GaAl3As3Sb [Ima2]; PBE+D3(BJ); V/N 24 Å^3/atom